First-principles data

Task: estimate the HSE06 on r2SCAN geometries result for an O atom (bonded to 2 Ga and 1 Zn; 2.69 Å from the defect) at interstitial H (charge -1; as H on metal; nearest metals Ga at 1.6 Å, Zn at 1.8 Å, Ga at 3.0 Å, Ga at 3.1 Å and Ga at 3.2 Å) in amorphous gallium zinc oxide with an atomic Ga:Zn ratio of 2:1 (remark: such values missed their lab check; a learned potential made the glass; usually not the lowest form at this charge; includes a lasting rearrangement of the glass).
Answer: ¹⁷O quadrupolar coupling constant C_Q 5.15 MHz

Task: estimate the r2SCAN+rVV10 result for the reaction W-O + NH3 → W-NH2 + H-O of one molecule with one W-O bond in amorphous WO3 (at one 1.93 Å bond picked as typical, with the attacked W bonded to 6 O, and the leaving O to 2 W at an angle of 109° to the bond) (remark: a learned potential made the glass; its cells are open ones, with large voids).
Answer: zero-point shift in the energy of the molecular precursor state at the bond (free gas and empty glass as reference) 0.16 eV

Task: estimate the RPBE//r2SCAN+rVV10 result for the reaction SiH2Cl2(g) + NH2* → NH(SiH2Cl)* + HCl(g) (exchange with a surface group; the two bonds swap partners) at a surface Ga atom on otherwise adsorbate-free GaN(10-10) surface (a neighbouring N bears H, 1.32 nm² cell) (remark: not checked against measurements).
Answer: precursor-state adsorption energy before reaction (negative = bound) -0.18 eV, reaction energy from separated reactants to separated products 0.20 eV, pre-desorption reaction energy, from separated reactants to adsorbed products 0.17 eV and E<sub>des</sub> of the gaseous product 0.03 eV

Task: estimate the r2SCAN-D4//ωB97X-D3(BJ) result for the reactant complex of the gas-phase protolysis Sc(Me-amd)3 + CH3OH → Sc(Me-amd)2(CH3O) + HMe-amd (singlet; HMe-amd: N,N'-dimethylacetamidine, Me-amd: N,N'-dimethylacetamidinate) (remark: not checked against measurements).
Answer: enthalpy at 298 K with respect to the infinitely separated reactants -54.8 kJ/mol

Q: What does optB88-vdW//rev-vdW-DF2 give for the reaction Co(CH2CHCH2)(CO)3(g) + 1/2 CH3CH(CH3)OH(g) → Co(s) + 1/2 CH3C(CH3)O(g) + 3/2 CH2CCH2(g) + 3/2 CO2(g) (remark: this method missed its lab check, putting depositions too far uphill)?
A: The electronic contribution to the reaction energy is 1.39 eV, the reaction free energy at 200 °C with each gas at 1 bar is -0.08 eV, the reaction free energy at 300 °C with each gas at 1 bar is -0.35 eV and the reaction free energy at 400 °C with each gas at 1 bar is -0.62 eV.

Q: What does LDA on r2SCAN+rVV10 geometries give for a freestanding ZrO<sub>2</sub> membrane with (001) faces and 6 cation layers, derived from the tetragonal P42/nmc polymorph (indexed on a 3.6 × 3.6 × 5.2 Å cell, with 1 × (O replaced by 2 F) on each face per 26 Å² cell) (remark: not checked against measurements; the film left that phase as it relaxed, and what it became depends on the search)?
A: The excess energy normalised to surface area, averaged over both sides, taking the crystal and free HF and H<sub>2</sub>O at 0 K as zero is -0.190 J m⁻² and the relative energy (references: monoclinic P21/c bulk, free HF and free H<sub>2</sub>O, 0 K) is 3.7 meV per cation.

Task: estimate the RPBE on rescaled rev-vdW-DF2 geometries result for I in place of one Ni atom 1.7 Å below the ferromagnetic Ni(100) surface (remark: the same calculation in rev-vdW-DF2 missed its lab check on pure metals; a host atom moved far off its site; metastable, as the impurity lies over 1 eV lower away from the site).
Answer: substitutional defect formation energy E<sub>f</sub> (I source: gaseous HI − ½ H<sub>2</sub>, Ni sink: ferromagnetic solid Ni) 2.76 eV and energy change on moving the impurity to this site from an equivalent site 5.2 Å below the surface 0.09 eV

Task: estimate the r2SCAN result for a Ga atom (with a share of the trapped electrons; neighbours O at 1.86, 1.86 and 1.88 Å; nearest metal Ga at 2.39 Å; 2.31 Å from the defect) at interstitial H (charge -1; as a hydroxyl; nearest metals Ga at 2.3 Å, Ga at 2.5 Å, Ga at 2.6 Å, Zn at 2.6 Å and In at 2.6 Å) in amorphous In-Ga-Zn oxide (In:Ga:Zn = 2:1:2) (remark: not checked against measurements; a learned potential made the glass; metals trap two of the electrons, and in HSE06 such forms are almost never as stable as charge +1; includes a lasting rearrangement of the glass; without the cell's charged background, about 0.2 eV higher per unit of positive charge; with the core hole its sign may differ).
Answer: initial-state Ga 1s core-level binding energy shift relative to the Ga average in the defect-free film 0.06 eV and initial-state chemical shift of the Ga 1s XPS binding energy from the same atom's defect-free value 0.34 eV

Q: What does PBEsol on rescaled r2SCAN geometries give for the interstitial H-H pair in Al (Fm-3m, #225) (108-site supercell, 3.61 Å apart, sharing 1 host neighbour, each H beside 4 Al) (remark: not checked against measurements)?
A: The pair binding energy (positive when binding is favorable) is -0.023 eV.

Task: estimate the collision-limit rate theory on PW6B95-D3(BJ)//ωB97X-D3(BJ) result for gas-phase ligand exchange between TaH<sub>3</sub>I<sub>2</sub> and AlH<sub>3</sub> to form TaH<sub>4</sub>I and AlH<sub>2</sub>I (remark: not checked against measurements; no saddle was found, and the real rate may be far lower; one step's saddle wasn't found in DFT; the pair may be trapped as a complex).
Answer: log10 of an upper limit on the rate constant (cm³ molecule⁻¹ s⁻¹) at 100 °C in the high-pressure limit -15.0, log10 of an upper limit on the rate constant (cm³ molecule⁻¹ s⁻¹) at 200 °C in the high-pressure limit -13.6, log10 of an upper limit on the rate constant (cm³ molecule⁻¹ s⁻¹) at 300 °C in the high-pressure limit -12.7 and log10 of an upper limit on the rate constant (cm³ molecule⁻¹ s⁻¹) at 400 °C in the high-pressure limit -12.0

Q: What does HSE06 give for interstitial Ca (Ca<sub>i</sub>) in Si (charge 0, spin 1, about C3v symmetry, nucleus: Ca with 10 Si at 2.56 to 2.82 Å, part of the defect and with the most spin) (remark: probably depends on the cell's size; the isotropic part lacks core polarization)?
A: The isotropic ⁴³Ca hyperfine coupling a is -0.13 MHz and the anisotropic ⁴³Ca hyperfine constant b (A∥ = a + 2b) is 0.16 MHz.

Q: What does DD-RSH-CAM give for a Ca substitutional on Ti (Ca<sub>Ti</sub>) in anatase TiO<sub>2</sub> (remark: a further charge may be stable)?
A: The maximum stable charge state, q<sub>max</sub> is 1 e.

Task: estimate the binary-encounter-Bethe (BEB) theory on G0W0 levels//ωB97X-D3(BJ) result for gaseous CuCl(OH) (name: chloro(hydroxo)copper) (remark: not checked against measurements).
Answer: peak total electron-impact ionisation cross-section 8.29 Å² and electron kinetic energy at the ionisation cross-section peak (E<sub>peak</sub>) 96 eV

Task: estimate the rev-vdW-DF2 result for the band of the torsion of OH bonded to Si (one mode per cell) at the reacting site after the step O-H* + HfCp(NMe2)3 → O-Hf(NMe2)3* + CpH on (101) surface of α-cristobalite SiO<sub>2</sub> with 4.9 Q³ silanols/nm² (1.6 nm² cell) (remark: not checked against measurements; the product may have lower forms).
Answer: absolute IR intensity A per cell (E-field perpendicular to the surface) 16 km/mol

Task: estimate the r2SCAN-D4/SMD//B3LYP-D4 result for the reaction of the HF<sub>2</sub>⁻ anion with WO<sub>2</sub>(OH)–OWO<sub>2</sub>OH (model compound for WO<sub>3</sub>) that cleaves the W–O linkage in water (4 further explicit waters, etchant at 1 mol/L, a path on which the metal first binds the new group) (remark: this method missed its lab check; the metal has fewer neighbors than in many solids, so may react far more easily than its film; the metal may hold too few waters; ωB97M-V's barriers on metals are below measured ones; forms with a further bridge, which can be much lower, were left out).
Answer: Gibbs free energy barrier at 25 °C (largest rise from the reactants or any preceding minimum) 47.2 kJ/mol and log10 of the pseudo-first-order Eyring rate constant per bond in s⁻¹ at 25 °C and 1 mol/L etchant 4.5

Q: What does rev-vdW-DF2 give for the band of the bend of OH bonded to Ga and In (the higher in wavenumber of 2 such; one mode per cell) at the reacting site after the step O-GaMe2* + H2O → O-GaMe(OH)* + CH4 (earlier: GaMe3 binds at O-H and loses Me as CH4) on a-InGaZnO<sub>4</sub> terminated by OH at an areal density of 6.9 nm⁻² (1.2 nm² cell) (remark: such values missed their lab check in r2SCAN+rVV10; one small patch, and a learned potential made the glass; the product may have lower forms)?
A: The harmonic wavenumber is 1010 cm-1.